Q: What does vdW-DF2 give for TaF5 adsorbed on bare cubic TaN(100), distorted (coverage 0.65 per nm², intact) (remark: the same calculation in r2SCAN+rVV10 missed its lab check; the clean slab has a lower form in this method; distant slab atoms move, so it may depend on the cell's size; the thin slab distorts; counts from the monomer, though the vapour can be largely dimers; the surface is metastable, as it has a lower form)?
A: The adsorbate binding energy Eb (more negative = stronger binding) is -2.91 eV.

Task: estimate the optB88-vdW//r2SCAN+rVV10 result for the reaction PH2(tBu) → PH(tBu)* + H* (opening one of the surface's Si-Si bonds; PH2(tBu) = (tert-butyl)phosphine) on Si(100)-(2×1), with one Cl on each dimer atom (1.18 nm² cell) (remark: r2SCAN+rVV10 missed its lab check on barriers).
Answer: activation energy Ea referenced to the adsorbed state 1.40 eV and transition-state energy referenced to the reactants at infinite separation 1.01 eV

Q: What does DFT (LDA) give for a perovskite SrTiO₃ supercell of 8 formula units with 1 Ti replaced by W and 1 Sr removed (lowest arrangement found, stress-free, space group R3, pseudocubic axes a ≤ b ≤ c) (remark: not checked against measurements)?
A: The a is 3.854 Å, the length of lattice vector b is 3.854 Å, the length of lattice vector c is 3.854 Å, the volume per f.u. is 57.26 Å3, the average cation–anion–cation bond angle between linked octahedra is 170.2 ° and the max(abs(α − 90°), abs(β − 90°), abs(γ − 90°)) is 0.1 °.

Task: estimate the r2SCAN on r2SCAN+rVV10 geometries result for a Cl atom (in AlClHO; bonded to Al) of the adsorbed product of the step O-AlMeCl* + H2O → O-AlCl(OH)* + CH4 (earlier: AlMe2Cl monomer binds at O-H and loses Me as CH4) on am-InGaZnO₄ with a surface OH concentration of 6.9 per nm² (adsorbate coverage of 0.86 per nm²) (remark: one small patch, and a learned potential made the glass; the surface is metastable, as it has a lower form; the product may have lower forms).
Answer: initial-state Bader charge of Cl (no core hole) -0.83 e, Bader charge of Cl with the core hole (hole charge included) 0.03 e and adsorbate Bader electron gain in the core-hole state (overstates charge transfer) 0.14

Q: What does DFT (LDA) give for Al/Cl co-substituted rutile TiO₂ (2 Ti-site Al and 2 O-site Cl per 8 f.u.) (lowest-energy configuration found, relaxed at zero stress, space group Cm, ideal rutile axes a ≤ b, single domain, clamped, 0 K) (remark: the same calculation in r2SCAN+rVV10 missed its lab check; the cell is polar, so this may be a frozen ferroelectric's response; undoped rutile TiO2 comes out much too soft)?
A: The directionally averaged static relative permittivity εr is 32.1, the εs along a is 26.5, the b-axis static dielectric constant is 26.5 and the static dielectric constant along c is 43.2.

Task: estimate the PBEsol ΔSCF on r2SCAN+rVV10 geometries result for an S atom (in OS; bonded to O, and to 3 Rh of the surface) of reacted SOCl2 (split into OS (on Rh) and 2 × Cl (on Rh)) on adsorbate-free Rh(111) (adsorbate coverage of 1.01 per nm²) (remark: other products may be lower).
Answer: S 2p3/2 core-level binding energy relative to EF (calibrated against one experimental peak) 163.98 eV

Q: What does DFT-r2SCAN give for a Zn atom (bonded to 4 O; 3.18 Å from the defect) at interstitial H (charge -1; as a hydroxyl; nearest metals Zn at 2.5 Å, In at 2.6 Å, Zn at 2.6 Å, Zn at 2.9 Å and Zn at 3.0 Å) in amorphous indium gallium zinc oxide with an atomic ratio of In:Ga:Zn = 1:1:2 (remark: such values missed their lab check; a learned potential made the glass; it may ionize in a larger cell; metals trap two of the electrons, and in HSE06 such forms are almost never as stable as charge +1; includes a lasting rearrangement of the glass; the sign means little, as η is near 1)?
A: The electric quadrupole interaction constant C_Q(⁶⁷Zn) is -15.8 MHz and the EFG asymmetry parameter η is 0.98.

Q: What does DFT-r2SCAN give for breithauptite (NiSb) in P63/mmc (remark: not checked against measurements)?
A: The (ρ₀λ)_a, constant mean free path is 9.93 ×10⁻¹⁶ Ω m², the resistivity–mean free path product for transport along c, constant-λ approximation is 10.4 ×10⁻¹⁶ Ω m² and the directionally averaged resistivity–mean free path product, constant-λ approximation is 10.1 ×10⁻¹⁶ Ω m².

Task: estimate the ωB97M-V/SMD//B3LYP-D4 result for the aqueous cleavage of the Si-O bond of Si(CH3)2(OSi(CH3)3)-OSi(CH3)3 by acid hydrolysis with H3O⁺ (microsolvated by 3 extra waters, 1 mol/L etchant, associative route, not the most favorable path found) (remark: this method missed its lab check; probably too high, as the hydronium must stay beside the bond).
Answer: activation free energy at 25 °C (largest rise from the reactants or any earlier minimum) 89.3 kJ/mol

Task: estimate the HSE06 on r2SCAN+rVV10 geometries result for Ga₀.₇₅Sc₀.₂₅N:In (12.5 cat%), layered hexagonal structure with the layers fixed flat (stress-free, Ga₃₀Sc₁₂In₆N₄₈ SQS supercell, one configuration) (remark: not checked against measurements).
Answer: ΔE relative to wurtzite 258.8 meV per formula unit

Q: What does DFT-HSE06 give for a chromium atom occupying a gallium lattice site in wurtzite GaN (charge +1, spin 1, about C3v symmetry, nucleus: Ga with 4 N at 1.93 to 1.99 Å, 3.2 Å from the atom with the most spin, mean of 6 alike)?
A: The ⁶⁹Ga nuclear quadrupole coupling eQV_zz/h is 15.0 MHz, the EFG asymmetry parameter η is 0.17, the Voronoi atomic spin population ρ is 0.007 electrons, the s-orbital spin population in the atom's PAW sphere is 0.003 electrons and the Np↑ − Np↓ in the atom's PAW sphere is 0.005 electrons.

Q: What does r2SCAN+rVV10 give for the band of the O-C stretch of C bonded to Mo and O (the higher in wavenumber of 2 such; one mode per cell) at the reacting site after the step Mo(CO)6 → Mo(CO)5* + CO on HfO₂(1̄11) (monoclinic, hydroxylated, terminal OH 2.3/nm², bridging OH 2.3/nm²) (cell covering 1.3 square nanometres) (remark: not checked against measurements; the product may have lower forms)?
A: The IR intensity per cell with the field normal to the surface is 520 km/mol.

Task: estimate the CCSD(T)//ωB97X-D3(BJ) result for the neutral Cl loss channel in DEA to gaseous ZnCl₂(OH₂) leaving ZnCl(OH₂)⁻ as a loosely bound complex (remark: not checked against measurements).
Answer: thermochemical threshold at 0 K 2.46 eV

Q: What does ωB97M-V with measured sublimation enthalpies give for the reaction 2/3 AlH3(N(CH3)3)(g) + 1/2 [CoCl2]2(g) → Co(s) + 2/3 AlCl3(g) + 2/3 N(CH3)3(g) + H2(g) (remark: this method missed its lab check)?
A: The 298 K reaction enthalpy is -2.27 eV.

Q: What does ωB97X-D3(BJ) give for the gas-phase ligand-exchange reaction Rh(CH₂CHCH₂)₃ + Si₂H₆ → RhH(CH₂CHCH₂)₂ + CH₂CHCH₂SiH₂SiH₃?
A: The ΔS‡ (298 K, 1 bar, singlet path, vs. separated reactants) is -165.1 J/(mol K) and the vibrational zero-point component of Δ‡H on the singlet PES referenced to the separated reactants is 3.8 kJ/mol.

Task: estimate the ωB97M(2)//PBE0-D3(BJ) result for the gas-phase reaction Ru(dmpd)2 + NH3 → Ru(dmpd)(NH2) + Hdmpd (dmpd: 2,4-dimethylpentadienyl) (remark: not checked against measurements).
Answer: enthalpy change of the reaction at 298 K 203.4 kJ/mol

Q: What does DLPNO-CCSD(T)/CBS//B3LYP-D4 plus ωB97M-V/SMD solvation give for Ge–F bond cleavage in Ge(OH)₃-F by H2O in aqueous solution (associative route in pure H₂O, 3 explicit waters in addition to the reactants) (remark: this method missed its lab check; in ωB97M-V/SMD it lies below a neighboring minimum, so is no barrier from that side)?
A: The relative Gibbs energy of TS2 (hydrogen transfer, 25 °C, separated reactants as zero) is 28.6 kJ/mol.

Q: What does r2SCAN ΔSCF on r2SCAN+rVV10 geometries give for a surface Al atom (bonded to 5 O, and to O of the adsorbate; 2.0 Å below the adsorbate-free surface's top heavy atom) beside intact adsorbed MeCHO on am-Al₂O₃ with a surface OH concentration of 7.2 per nm² (adsorbate coverage of 0.90 per nm²) (remark: one small patch, and a learned potential made the glass; the surface is metastable, as it has a lower form; at best metastable, as a reacted form is lower)?
A: The Al 2p3/2 BE shift from the substrate signal is 0.68 eV, the initial-state contribution to the Al 2p3/2 core-level shift relative to the substrate peak is 0.56 eV and the Al 2p3/2 XPS shift due to final-state effects, measured from the substrate's own peak is 0.12 eV.

Task: estimate the RPBE on rescaled rev-vdW-DF2 geometries result for substitutional C on the Si site 3.5 Å below the Ni-terminated δ-Ni₂Si(100) surface (axis convention b < a < c) (remark: the same calculation in rev-vdW-DF2 missed its lab check on pure metals; the clean slab may be magnetic).
Answer: substitutional defect formation energy (μ_C from gaseous CH₄ minus 2 H₂, μ_Si from bulk solid Si) 4.52 eV

Q: What does transition-state theory on r2SCAN+rVV10 give for (2,4-dimethylpentadienyl)(ethylcyclopentadienyl)ruthenium adsorbed on a full inhibitor layer of acetic acid (bound by AcOH → C2H3O2* + ½ H2; 5.6 per nm²) on clean TiN (100) facet (cell footprint 1.78 nm²) (remark: not checked against measurements; its electronic state is in doubt; with estimated vibrations)?
A: The log10 of the rate constant for non-dissociative desorption in s⁻¹ at 150 °C is 12.8.

Q: What does LAK on r2SCAN geometries give for an O vacancy (charge +1; the missing O was bonded to 1 In and 2 Ga; nearest metals Ga at 1.8 Å, In at 2.3 Å, Ga at 2.6 Å, Ga at 3.4 Å and Ga at 3.8 Å) in amorphous indium gallium zinc oxide with an atomic ratio of In:Ga:Zn = 2:3:1 (remark: not checked against measurements; a learned potential made the glass; this form is never the stable one in HSE06)?
A: The In, Ga and H hyperfine-induced ESR width (SD of the full spectrum about its centre) is 106.4 mT, the overall ESR hyperfine broadening from In, Ga and H nuclei (standard deviation σ, single dominant nucleus excluded) is 31.7 mT and the normalized participation ratio of the spin density (~170-atom cell) is 0.032.

Task: estimate the HISS result for H_i in a-In-Ga-O (In:Ga = 2:1) (remark: a learned potential made the glass; not checked against measurements; in r2SCAN it would probably ionise first at some sites).
Answer: standard deviation over sites of the lowest single-hop migration barrier for H moving between metal atoms, charge state -1 0.38 eV

Q: What does harmonic transition-state theory on rev-vdW-DF2 give for the elementary step BH₂N(C(CH₃)(NCH₃))(CH₃)* → BH₂* + Me-amd* on the (111) surface of iridium (Me-amd: N,N'-dimethylacetamidinate) (remark: this method missed its lab check on barriers; a bond is so stretched that an adsorbate may be little more than its pieces; only an estimate, as no saddle converged; further bonds break past the saddle)?
A: The log10 kf(200 °C) in s⁻¹ is 5.5, the log10 kf(300 °C) in s⁻¹ is 7.0 and the log10 kf(400 °C) in s⁻¹ is 8.0.

Task: estimate the rev-vdW-DF2 result for the reaction CH2CHCH* → CHCHCH* + H* on Si-terminated hexagonal MoSi2(10-11) (remark: this method missed its lab check).
Answer: reaction barrier measured from the adsorbed reactant 0.53 eV

Task: estimate the r2SCAN+rVV10 result for NF₃ on bare low-quartz SiO₂(0001) with siloxane bridges (molecular adsorbate, areal density 0.70 nm⁻²).
Answer: shortest nonbonded F···Si distance between adsorbate F and surface Si 3.31 Å and largest Δr(F–N) upon adsorption 0.004 Å

Q: What does scalar-relativistic r2SCAN give for an isolated pair of neutral S and Cu atoms (lowest electronic state found, positive if the Cu end is positive)?
A: The μ(R = 1.8 Å) is 3.49 D.

Task: estimate the r2SCAN+rVV10 result for pseudomorphic Rh on bare ZrN(100) (2 monolayers).
Answer: Φ 4.56 eV, d_min between first-ML atoms and substrate N 2.10 Å, net Bader charge per atom of the first layer -0.24 e, magnitude of the Hirshfeld spin population N↑ − N↓ per atom in the top layer 1.44 Bohr magnetons and surface-layer d-band centre with respect to the Fermi level -1.64 eV

Q: What does transition-state theory on HSE06-D3(BJ)//r2SCAN+rVV10 give for the reaction F* + BuSH → SBu* + HF (BuSH = butanethiol) on a-Si₃N₄ (F: 4.3 nm⁻², NH: 4.3 nm⁻²) (1.16 nm² periodic slab, gas held at 10 Pa) (remark: not checked against measurements; its edge-sharing tetrahedra may be unusually reactive; one patch of a glass that a learned potential made; the slab has a lower form)?
A: The EA (Arrhenius) for volatile product desorption at 250 °C is 0.31 eV and the lg(k_des/s⁻¹) for gaseous product desorption, T = 250 °C is 12.0.

Q: What does DFT (LDA) give for a parallel bilayer of PtSe2 sliding from AbC AbC to AbC BcA stacking (sites lettered from the bottom, anions in capitals) (remark: not checked against measurements; rough, as the gap is nearly or fully closed; the LDA lacks long-range dispersion)?
A: The interlayer binding energy (in AbC AbC stacking) is 20.87 meV/Å².

Task: estimate the DFT-r2SCAN result for interstitial Na in α-TeO2 in P41212 (remark: this charge state isn't settled).
Answer: Bader charge on Na for defect charge state q = -1 0.85 e

Q: What does rev-vdW-DF2 give for B in place of one Mo atom 4.6 Å below the Mo(100) surface (remark: this method missed its lab check on pure metals)?
A: The E_subst for B replacing Mo, with μ(B) = E(BH₃, gas) − (3/2)E(H₂, gas) and μ(Mo) = E(solid Mo) per atom is 1.21 eV.

Q: What does B2GP-PLYP-D3(BJ)//ωB97X-D3(BJ) give for the process CHF₂OCH₃(g) + e⁻ → CHF₂(g) + OCH₃⁺(g, rearranged) + 2e⁻ (parent molecule: difluoromethyl methyl ether) (remark: this method's mean absolute error is over its lab check's limit)?
A: The thermochemical threshold at 0 K is 11.39 eV.